DFT results

[r2SCAN meta-GGA] Al5BO5 in R3: incompressibility = 91 GPa
[r2SCAN meta-GGA] In2S3 in R-3m: net magnetic moment μ = 0.00 Bohr magnetons per atom
[HSE06 hybrid DFT] ZnO in P42/mnm, temperature: 300: lattice thermal cond. κ_latt ∥ c (T = 300 K, HSE06, Boltzmann eq.) = 36.81 W m⁻¹ K⁻¹ [expt.: ZnO (P63mc): thermal conductivity = 54 W/(m K) (single crystal, along c, 300 K)]
[r2SCAN+rVV10] Ba4Bi2S in Pbam, (111) surface: γ_surf = 0.48 J/m^2
[r2SCAN+rVV10] CsRu(CN)₃ in I4̄3m: formation energy per atom = -0.28 eV per atom
[r2SCAN meta-GGA] BaGa3AlThN6 in P1: static dielectric constant ε0 = 18.6
[Boltzmann equation in r2SCAN+rVV10] InIrS₃ in R3̄, temperature: 300: mean phonon thermal conductivity κph at 300 K calculated using r2SCAN with van der Waals corrections = 8.9 W m⁻¹ K⁻¹, minimum over directions of the lattice thermal conductivity κl at 300 K from r2SCAN Boltzmann transport = 5.94 W m⁻¹ K⁻¹, lattice thermal conductivity anisotropy ratio κ_max/κ_min at 300 K (BTE, r2SCAN) = 1.74, average relative linewidth ⟨Γ/ω⟩ at 300 K from the r2SCAN phonon Boltzmann equation = 0.80 %, r2SCAN BTE coherent share of κ_lat at 300 K = 1.00 %
[r2SCAN+rVV10, from the optical spectrum] MgSn2S4 in Fd-3m: intraband plasma energy ħω_p = 3.30 eV
[r2SCAN+U] K₂Cu₃(SeO₃)₄ in P1̄: rigidity modulus = 28 GPa, Young's modulus of elasticity = 71 GPa
[isotropic Eliashberg theory in r2SCAN] MnGaSi in I4/mmm: isotropic Eliashberg Tc = 0.0 K
[HSE06 hybrid DFT] Ag₂CuPSe₄ in Pmn2₁: strongest IR peak position in HSE06 = 388 cm^-1, maximum IR mode intensity calculated with HSE06 = 280 km/mol per formula unit, total IR intensity per unit volume (HSE06) = 5.22 km/mol per Å³, HSE06 IR intensity ratio I_max/ΣI = 28 %, highest Γ-point phonon frequency without LO–TO splitting (HSE06) = 434 cm^-1
[TASK] BeSiN₂ in P4̄m2: computed energy difference ΔEg between the smallest direct and fundamental band gaps in TASK = 0.15 eV
[r2SCAN meta-GGA] Na3LaN in P4/nmm: mass density = 2.49 g/cm³, energy relative to competing phases = 33 meV per atom, crystal binding energy relative to isolated atoms = 2.97 eV per atom, Fermi-level density of states = 0.31 per eV per atom
[r2SCAN meta-GGA] HfTaP₂ in Imm2, (110) face: WF = 4.15 eV
[r2SCAN meta-GGA] NbO in Pm3̄m: formation energy per atom = -2.22 eV per atom [expt.: formation enthalpy = -97.2 kcal/mol (298 K)]
[r2SCAN meta-GGA] TiSi₅O₁₂ in C2: rigidity modulus = 33 GPa, Young's modulus of elasticity = 73 GPa
[r2SCAN+rVV10] K4Te3S3 in P1: net magnetic moment μ = 0.00 Bohr magnetons per atom
[phonons alone in r2SCAN, at 300 K] Cr₃Tc₂C₄ in R3m, spin-orbit: if heavy: phonon-limited electrical resistivity at 300 K = 23.40 micro-ohm cm, electron mean free path λ at 300 K (r2SCAN, with any SOC correction) = 5.5 nm
[r2SCAN meta-GGA] Ti₃NbMo₂C₆ in C2/m: computed band gap = 0.00 eV
[r2SCAN with the gap of HSE06, with independent particles] SrCa₆Pd₃O₁₂ in C2: 193 nm k value of the film = 1.18, optical constant n of the film at a wavelength of 193 nm = 2.25
[r2SCAN meta-GGA] Al2Zr5N8 in P-3m1: computed band gap = 0.00 eV
[r2SCAN+rVV10] Pt₃Zn₂Ga in Pmmm, (011) face: WF = 5.02 eV
[HSE06, harmonic] Sr₂Cu₇O₉ in P4₂/mmc, element: Sr: HSE06 frequency of the softest zone-centre optic mode (negative when imaginary) = 75 cm^-1, highest zone-centre mode wavenumber from HSE06 neglecting LO/TO splitting = 615 cm^-1, phonon ω_min over cell-doubling q (HSE06, < 0 if imaginary) = 32 cm^-1, HSE06 imaginary soft-mode frequency (most negative value, 0 if none) = 0 cm^-1, maximum phonon frequency (HSE06) = 626 cm^-1, ⟨ωph⟩ (HSE06) = 313 cm^-1
[r2SCAN meta-GGA] LaSnBi in Cmcm, (021) face: WF = 4.29 eV
[r2SCAN meta-GGA] W₅Re₃ in P4̄m2: mass density = 19.67 g/cm³, crystal binding energy relative to isolated atoms = 7.77 eV per atom, Fermi-level density of states = 0.847 per eV per atom
[r2SCAN meta-GGA] HfTi₂O in Cmmm, (021) face: WF = 3.79 eV
[r2SCAN meta-GGA] Ca₈FeGe in P4/nmm, wavelength: 555, thickness: 10: minimum ħω_p over polarizations = 0.17 eV, intermediate-to-maximum principal plasma frequency ratio = 1, photon-energy span of the optically clear window above the lowest-lying plasmon mode = 0.00 eV, reflectance at 555 nm = 54 %, localised surface plasmon Q factor (−ε1/ε2) for 555 nm light = 0.66, L* = 79
[r2SCAN meta-GGA] In₃SnO₆ in R3: rigidity modulus = 57 GPa, Young's modulus of elasticity = 154 GPa
[HSE06 hybrid DFT] SnGeO4 in Cmmm, temperature: 300: lattice thermal cond. κ_latt ∥ c (T = 300 K, HSE06, Boltzmann eq.) = 40.57 W m⁻¹ K⁻¹
[HSEsol] Ba₃V₂S₈ in R3̄m: mean atomic volume = 25.1 Å^3/atom
[r2SCANh] SrGaAsO in P63mc: net magnetic moment μ = 0.00 Bohr magnetons per atom
[HSE06 hybrid DFT] Ca₂PtH₂ in I4/mmm: formation energy per atom = -0.65 eV per atom